Computed values

YZn11Ga (C2/m) / r²SCAN / average QTAIM charge of Y 1.60 e / average QTAIM charge of Zn -0.12 e / average QTAIM charge of Ga -0.27 e